DFT results

hydroxylated α-cristobalite SiO2(101) with 4.9 single silanols per nm², reaction O-SbI2* + H2O → O-SbI(OH)* + HI (co-reactant's ligand exchange; following O-H* + SbI3 → O-SbI2* + HI; the grafted Sb is bonded to one O of the surface), surface supercell of 1.63 nm² | rev-vdW-DF2//r²SCAN+rVV10 (remark: r2SCAN+rVV10 missed its lab check on barriers; a lower path may exist) | barrier height referenced to the adsorbed state: 1.07 eV | apparent barrier referenced to separated reactants: 0.39 eV | reverse barrier from the adsorbed products: 0.06 eV | overall energy barrier including desorption (largest rise from any state to a later one): 1.29 eV
bare Ge(111)-(2×2) surface with adatoms, reaction Si3H8(g) → Si3H7* + H* (dissociative adsorption; Si3H7 goes to the Ge rest atom and H to the Ge adatom) at an adatom and the nearest rest atom (bare Ge and bare Ge), surface supercell of 1.66 nm² | RPBE//r²SCAN+rVV10 (remark: r2SCAN+rVV10 missed its lab check on barriers) | barrier height referenced to the adsorbed state: 0.97 eV | apparent barrier referenced to separated reactants: 1.24 eV | energy barrier of the reverse step: 1.32 eV | overall barrier height, largest energy difference between any state and a later, higher one: 1.24 eV